Calculations on the divacancy (Va_Si–Va_Si) in diamond cubic Si (space group Fd-3m) (net spin 1 μB at charge +1 and 0 μB at charge 0) with hybrid DFT (HSE06) (remark: may be a broken-symmetry spin state; such values missed their lab check) yield a relaxation energy (charge +1, from the geometry of charge 0) of 0.08 eV, a Huang Rhys factor (charge +1, from the geometry of charge 0) of 4.6, an effective phonon energy (charge +1, along the +1/0 configuration coordinate) of 18 meV, a relaxation energy (charge 0, from the geometry of charge +1) of 0.14 eV, a Huang Rhys factor (charge 0, from the geometry of charge +1) of 6.5 and an effective phonon energy (charge 0, along the +1/0 configuration coordinate) of 21 meV. Calculations on tetrakis(dimethylamido)hafnium adsorbed on a full inhibitor layer of pivalic acid (bound by tBuCOOH + OH* → C5H9O2* + H2O; 2.8 per nm²) on amorphous SiO2 surface bearing 4.1 OH groups per nm² (1.45 nm² cell, gas at 10 Pa) with transition-state theory on optB88-vdW//r2SCAN+rVV10 (remark: not checked against measurements; one patch of a glass that a learned potential made; the slab has a lower form; with estimated vibrations) yield a log10 of the equilibrium fractional coverage by the intact molecule, ignoring reactions (250 °C) of -5.1. With transition-state theory on rev-vdW-DF2//r2SCAN+rVV10, we obtain for the reaction BuSH → C4H9S* + H* (by C-H scission; BuSH = butanethiol) on pristine Ru(10-10) (0.92 nm² cell, gas at 10 Pa) (remark: this method missed its lab check on sticking probabilities; its electronic state is in doubt; r2SCAN+rVV10's magnetism here may be an artefact; with estimated vibrations) a log10 of the rate constant of the reaction from the adsorbed state in s⁻¹ (250 °C) of 7.5. Calculations on a Zn atom (bonded to 5 O; 3.39 Å from the defect) at an O vacancy (charge +2; the missing O was bonded to 2 In, 1 Ga and 1 Zn; nearest metals Ga at 2.2 Å, Zn at 2.4 Å, In at 2.4 Å, In at 3.0 Å and Zn at 3.4 Å) in InGaZnO4 in the amorphous phase with DFT (r2SCAN) (remark: such values missed their lab check; a learned potential made the glass) yield a quadrupole coupling C_Q of ⁶⁷Zn of 15.0 MHz and a field-gradient asymmetry η of 0.78. Calculations on the reaction Ga(TMEDA)* + 3 F* → Ga vacancy + GaF3(TMEDA)(g) (TMEDA = tetramethylethylenediamine) at a top Ga atom (originally bonded to 3 F and 2 O) on F-terminated β-Ga2O3(010) (11.6 F/nm²) (1.37 nm² cell) with HSE06-D3(BJ)//r2SCAN+rVV10 (remark: not checked against measurements; the surface is metastable, as it has a lower form) yield a desorption energy of the etch product of 4.84 eV. With PBEsol ΔSCF on r2SCAN+rVV10 geometries, we obtain for a surface Hf atom (bonded to 6 O and H; 1.1 Å below the adsorbate-free surface's top heavy atom) beside intact adsorbed B2H6 on pristine (-111) facet of m-HfO2 (coverage 0.76 per nm²) (remark: its lab check passed, but had no case like this; its calibration, in a metal, may not carry over; at best metastable, as a reacted form is lower; less sure for a transition metal in a compound) a core-level Hf 4f7/2 binding energy (from the vacuum level of the adsorbate-free surface, calibrated to one measured line) of 21.44 eV. Calculations on Al(CH3CH(CH2)CH3)3Cl adsorbed on Al-terminated Al3Ti(110) with RPBE//rev-vdW-DF2 (remark: the same calculation in rev-vdW-DF2 missed its lab check) yield a formation energy (against Al(s), CH4(g), HCl(g) and H2(g)) of 8.80 eV. With DFT-PBEsol, we obtain for the band of the torsion of NH2 bonded to Ga (the 3rd highest in wavenumber of 4 such; 3 modes per cell) on NH2/NH3-terminated GaN(0001) (3:1 ratio, all surface Ga atoms capped) (1.0 nm² cell) (remark: the slab has an unscreened polarization field) a harmonic wavenumber (intensity-weighted mean) of 446 cm-1.